## Ba2MgB6O12 in No. 148
G0W0@r2SCAN results
calculated difference between the direct and fundamental G0W0 band gaps without excitonic effects: 0.37 eV

## Cs2NaVTe4 in No. 5
G0W0@r2SCAN results
calculated difference between the direct and fundamental G0W0 band gaps without excitonic effects: 0.06 eV